Calculated properties

Mo(110) (clean surface), reaction MoO2(acac)2 → MoO(acac)2* + O* (MoO2(acac)2 = bis(acetylacetonato)dioxomolybdenum) at a full inhibitor layer of acetylacetone (enol) (bound by Hacac → C5H7O2* + ½ H2; 3.3 per nm²), 1.54 nm² supercell / r2SCAN+rVV10 (remark: not checked against measurements; the inhibitors move aside, over an unknown barrier) / energy of the adsorbed products relative to the separated reactants: -0.62 eV
the reaction CH3C(C)CH* → CH3C(C)C* + H* on Ru(0001) / r2SCAN+rVV10//rev-vdW-DF2 (remark: not checked against measurements) / reaction energy for separately adsorbed reactants and products: 0.05 eV
a-SiO2 slab with 4.1 surface OH per nm², reaction O-H* + PH3 → O-PH2* + H2, 1.45 nm² supercell / r2SCAN+rVV10 (remark: not checked against measurements; one patch of a glass that a learned potential made; the slab has a lower form) / energy of the adsorbed products relative to the separated reactants: 0.05 eV / reaction energy including product desorption, relative to the separated reactants: 0.12 eV / by-product desorption energy: 0.07 eV